Simulation summary

We ran DFT (r2SCAN) on a missing titanium atom (VTi) in TiSi (titanium silicide) in Pnma and found that its defect relaxation volume (96-site supercell) is -2.0 Å³. We ran DD-r2SCAN on a boron–nitrogen divacancy (VB–VN) in c-BN (most stable geometry for each charge state) (remark: not checked against measurements) and found that its Ω_rel at q = 0 is 3.8 Å³, its formation energy sensitivity to equibiaxial tensile strain in the (001) plane for the defect with charge 0, ∂E_form/∂ε is -151 meV/%, its strain derivative of the defect formation energy for uniaxial stress along [110] (tensile strain positive), charge state 0, minimum over defect orientations is -137 meV/% and its dE_f/dε for uniaxial stress ∥ [110] (ε > 0 in tension, q = 0, max. over orientations) is -16 meV/%. When vanadium replacing titanium in B1 TiC is calculated with RPBE (remark: not checked against measurements), the V_rel is -2.9 Å³, the slope of the defect formation energy versus biaxial strain in the (001) plane (tensile positive) is 64 meV/% and the ∂E_form/∂ε for [100] uniaxial loading with free lateral relaxation, tensile strain positive is 26 meV/%. We ran hybrid DFT (HSE06) on sodium replacing aluminum (NaAl) in AlN (aluminum nitride) (most stable geometry for each charge state) (remark: not checked against measurements) and found that its relaxation volume at charge -1, Fermi level at the top of the valence band is 9.9 Å³, its V_rel (q = -1, EF = CBM) is 2.9 Å³, its slope of defect formation energy vs. (001) biaxial tensile strain, charge state -1, Fermi level at VBM is -311 meV/%, its strain derivative of the defect formation energy for uniaxial stress along [100] (tensile strain positive), charge state -1, EF at the VBM, minimum over defect orientations is -123 meV/% and its formation energy change per unit tensile strain under [100] uniaxial stress, highest value over orientations, q = -1, EF at the valence band maximum is -104 meV/%. When off-center Cl on Ni's site in NiSi2 (nickel silicide) in Fm-3m is calculated with DFT (r2SCAN) (remark: the real crystal may never be dilute in its defects), the defect relaxation volume (192-site supercell) is 17.8 Å³, the d_min(defect–Si) is 2.15 Å, the distance of the Cl defect atom from the centre of its site is 1.22 Å and the Bader charge on the Cl point-defect atom is -1.10 e. We ran DFT (r2SCAN) on a hydrogen interstitial defect (H_i) in zircon-type ZrSiO4 (at the global minimum of its migration energy profile) (remark: not checked against measurements) and found that its relaxation volume at charge +1, Fermi level at the top of the valence band is 1.9 Å³ and its V_rel (q = +1, EF = CBM) is 6.3 Å³. When W migration by the vacancy mechanism in W in Pm-3n (self-diffusion) is calculated with DFT (r2SCAN), the ΔV_rel (ground state) is -6.5 Å³ and the saddle-point relaxation volume is -5.9 Å³. We ran DFT (r2SCAN) on platinum replacing silicon (PtSi) in TiSi2 (titanium silicide) in Fddd (a < b < c axis setting) and found that its defect relaxation volume (192-site supercell) is 6.0 Å³, its d_min(defect–Si) is 2.52 Å and its Bader charge on the Pt point-defect atom is -1.44 e. When N on O's site next to a vacancy of O in HfZrO4 in Pc (an ordered alloy, in its lowest form at each charge) is calculated with DFT (r2SCAN) (remark: not checked against measurements), the relaxation volume at charge -1, Fermi level at the top of the valence band is 0.5 Å³, the V_rel (q = -1, EF = CBM) is -1.6 Å³, the slope of defect formation energy vs. (001) biaxial tensile strain, charge state -1, Fermi level at VBM is -31 meV/% and the strain derivative of the defect formation energy under uniaxial tension along [100], charge state -1, Fermi level at the VBM is 22 meV/%. When F on O's site next to a vacancy of O in monoclinic HfO2 in P21/c (in its lowest form at each charge) is calculated with DD-r2SCAN (remark: not checked against measurements), the relaxation volume at charge -1, Fermi level at the top of the valence band is 1.7 Å³, the V_rel (q = -1, EF = CBM) is 0.5 Å³, the slope of defect formation energy vs. (001) biaxial tensile strain, charge state -1, Fermi level at VBM is -84 meV/% and the strain derivative of the defect formation energy under uniaxial tension along [100], charge state -1, Fermi level at the VBM is -57 meV/%. When silicon replacing iridium (SiIr) in intermetallic IrAl in Pm-3m is calculated with DFT (r2SCAN), the defect relaxation volume (216-site supercell) is 2.4 Å³, the d_min(defect–Al) is 2.61 Å and the Bader charge on the Si point-defect atom is -0.91 e. We ran DFT (r2SCAN) on a substitutional iridium atom (IrC) in cubic diamond (C) (most stable geometry for each charge state) and found that its relaxation volume at charge -1, Fermi level at the top of the valence band is 14.6 Å³, its V_rel (q = -1, EF = CBM) is 13.8 Å³, its slope of defect formation energy vs. (001) biaxial tensile strain, charge state -1, Fermi level at VBM is -735 meV/%, its strain derivative of the defect formation energy for uniaxial stress along [110] (tensile strain positive), charge state -1, EF at the VBM, minimum over defect orientations is -413 meV/% and its formation energy change per unit tensile strain under [110] uniaxial stress, highest value over orientations, q = -1, EF at the valence band maximum is -313 meV/%. We ran DFT (r2SCAN) on a rhenium-vacancy complex (ReRu–VRu) in Ru (at the global minimum of its migration energy profile) (remark: a rival form or path lies close; the same calculation in PBEsol missed its lab check) and found that its V_rel is -3.0 Å³. We ran DFT (r2SCAN) on an yttrium interstitial defect (Y_i) in Si (most stable geometry for each charge state) (remark: the spin is unsure) and found that its Ω_rel at q = 0 is 21.0 Å³, its formation energy sensitivity to equibiaxial tensile strain in the (001) plane for the defect with charge 0, ∂E_form/∂ε is -161 meV/% and its ∂E_form/∂ε for [110] uniaxial loading with free lateral relaxation, tensile strain positive, charge 0 is -75 meV/%. When a missing aluminum atom (VAl) in intermetallic Al3Ir in P63/mmc (site symmetry 3m., multiplicity 4) is calculated with DFT (r2SCAN) (remark: the crystal distorts easily, so it may depend on the cell), the defect relaxation volume (144-site supercell) is -3.3 Å³. We ran DFT (r2SCAN) on iridium replacing silicon (IrSi) in alpha-quartz SiO2 in P3221 (most stable geometry for each charge state) (remark: not checked against measurements) and found that its relaxation volume at charge +1, Fermi level at the top of the valence band is 1.5 Å³, its V_rel (q = +1, EF = CBM) is 16.4 Å³, its slope of defect formation energy vs. (001) biaxial tensile strain, charge state +1, Fermi level at VBM is 29 meV/%, its strain derivative of the defect formation energy for uniaxial stress along [100] (tensile strain positive), charge state +1, EF at the VBM, minimum over defect orientations is -7 meV/% and its formation energy change per unit tensile strain under [100] uniaxial stress, highest value over orientations, q = +1, EF at the valence band maximum is 44 meV/%. When a manganese interstitial defect (Mn_i) in Ge (most stable geometry for each charge state) is calculated with DD-r2SCAN, the relaxation volume at charge +1, Fermi level at the top of the valence band is 12.4 Å³, the V_rel (q = +1, EF = CBM) is 20.2 Å³, the slope of defect formation energy vs. (001) biaxial tensile strain, charge state +1, Fermi level at VBM is -75 meV/%, the strain derivative of the defect formation energy for uniaxial stress along [110] (tensile strain positive), charge state +1, EF at the VBM, minimum over defect orientations is -45 meV/% and the formation energy change per unit tensile strain under [110] uniaxial stress, highest value over orientations, q = +1, EF at the valence band maximum is -28 meV/%. When the Sc vacancy at the superlattice intrinsic stacking fault on (111) in intermetallic Al3Sc in Pm-3m (one half-crystal displaced by 1/3[-1-12] relative to the other) is calculated with DFT (r2SCAN), the relaxation volume at a bulk-like site far from the fault plane is -6.4 Å³. We ran DFT (r2SCAN) on carbon replacing cobalt (CCo) in CoSi2 (cobalt silicide) in Fm-3m and found that its defect relaxation volume (192-site supercell) is -5.3 Å³, its d_min(defect–Si) is 2.29 Å and its Bader charge on the C point-defect atom is -1.98 e. We ran DFT (r2SCAN) on Cr on Si's site in 4H-SiC in P63mc (in its lowest form at each charge) (remark: not checked against measurements) and found that its relaxation volume at charge -1, Fermi level at the top of the valence band is 4.8 Å³, its V_rel (q = -1, EF = CBM) is 4.4 Å³, its slope of defect formation energy vs. (001) biaxial tensile strain, charge state -1, Fermi level at VBM is -128 meV/%, its strain derivative of the defect formation energy for uniaxial stress along [100] (tensile strain positive), charge state -1, EF at the VBM, minimum over defect orientations is -79 meV/% and its formation energy change per unit tensile strain under [100] uniaxial stress, highest value over orientations, q = -1, EF at the valence band maximum is -37 meV/%. We ran DD-r2SCAN on copper replacing aluminum (CuAl) in corundum (Al2O3) (most stable geometry for each charge state) (remark: not checked against measurements) and found that its relaxation volume at charge -1, Fermi level at the top of the valence band is 5.1 Å³ and its V_rel (q = -1, EF = CBM) is -2.9 Å³. When off-center Cl on Hf's site in Al3Hf in I4/mmm (D022 structure) is calculated with DFT (r2SCAN), the defect relaxation volume (256-site supercell) is 7.7 Å³, the d_min(defect–Al) is 2.48 Å, the distance of the Cl defect atom from the centre of its site is 1.08 Å and the Bader charge on the Cl point-defect atom is -1.25 e. When B trapped at a vacancy of Al in Ni3Al in Pm-3m (B next to 8 Ni) is calculated with DFT (r2SCAN) (remark: run without spin, though r2SCAN would give the crystal moments; rough, from a coarse k-mesh), the V_rel is -4.6 Å³. We ran hybrid DFT (HSE06) on a vacancy of O next to interstitial H in hexagonal La2O3 in P-3m1 (in its lowest form at each charge) (remark: an unsure charge correction; not checked against measurements) and found that its relaxation volume at charge -3, Fermi level at the top of the valence band is 12.4 Å³ and its V_rel (q = -3, EF = CBM) is 9.9 Å³. When rhodium replacing copper (RhCu) in theta-CuAl2 is calculated with DFT (r2SCAN) (remark: not checked against measurements), the V_rel is 3.3 Å³, the slope of the defect formation energy versus biaxial strain in the (001) plane (tensile positive) is -26 meV/% and the ∂E_form/∂ε for [100] uniaxial loading with free lateral relaxation, tensile strain positive is -8 meV/%. We ran hybrid DFT (HSE06) on copper replacing zinc (CuZn) in sphalerite (ZnS) (most stable geometry for each charge state) (remark: not checked against measurements) and found that its Ω_rel at q = 0 is -2.6 Å³, its lowest (most negative or least positive) strain derivative of the formation energy among defect orientations, (001) biaxial tension, q = 0 is -35 meV/%, its upper bound over defect orientations of the formation energy change per unit tensile biaxial strain in the (001) plane, defect charge 0 is 32 meV/%, its strain derivative of the defect formation energy for uniaxial stress along [110] (tensile strain positive), charge state 0, minimum over defect orientations is -18 meV/% and its dE_f/dε for uniaxial stress ∥ [110] (ε > 0 in tension, q = 0, max. over orientations) is 16 meV/%. When iridium replacing silicon (IrSi) in beta-Si3N4 in P63/m (most stable geometry for each charge state) is calculated with DD-r2SCAN (remark: the spin is unsure; not checked against measurements), the relaxation volume at charge -1, Fermi level at the top of the valence band is 8.8 Å³ and the V_rel (q = -1, EF = CBM) is 6.5 Å³. We ran DFT (r2SCAN) on a ruthenium interstitial defect (Ru_i) in GaN (gallium nitride) (at the global minimum of its migration energy profile) (remark: not checked against measurements) and found that its relaxation volume at charge +2, Fermi level at the top of the valence band is 14.4 Å³ and its V_rel (q = +2, EF = CBM) is 25.8 Å³. We ran DFT (r2SCAN) on a substitutional copper atom (CuAl) in Al in Fm-3m and found that its defect relaxation volume (216-site supercell) is -5.6 Å³ and its d_min(defect–Al) is 2.79 Å. When indium replacing silicon (InSi) in alpha-MoSi2 in I4/mmm is calculated with DFT-PBEsol (remark: not checked against measurements), the V_rel is 8.6 Å³, the slope of the defect formation energy versus biaxial strain in the (001) plane (tensile positive) is -116 meV/% and the ∂E_form/∂ε for [100] uniaxial loading with free lateral relaxation, tensile strain positive is -43 meV/%. When Na on Zn's site next to a vacancy of O in wurtzite ZnO in P63mc (in its lowest form at each charge) is calculated with DFT (r2SCAN) (remark: not checked against measurements), the relaxation volume at charge +1, Fermi level at the top of the valence band is 13.2 Å³, the V_rel (q = +1, EF = CBM) is 14.9 Å³, the slope of defect formation energy vs. (001) biaxial tensile strain, charge state +1, Fermi level at VBM is -158 meV/%, the strain derivative of the defect formation energy for uniaxial stress along [100] (tensile strain positive), charge state +1, EF at the VBM, minimum over defect orientations is -44 meV/% and the formation energy change per unit tensile strain under [100] uniaxial stress, highest value over orientations, q = +1, EF at the valence band maximum is -41 meV/%. We ran hybrid DFT (HSE06) on a missing oxygen atom adjacent to a hydrogen interstitial defect (v_O–H_i) in InGaZnO4 (indium gallium zinc oxide) in P2/m (ordered cation arrangement, most stable geometry at each charge q) (remark: not checked against measurements) and found that its relaxation volume at charge +1, Fermi level at the top of the valence band is 0.5 Å³, its V_rel (q = +1, EF = CBM) is 4.2 Å³, its slope of defect formation energy vs. (001) biaxial tensile strain, charge state +1, Fermi level at VBM is 73 meV/% and its strain derivative of the defect formation energy under uniaxial tension along [100], charge state +1, Fermi level at the VBM is 7 meV/%.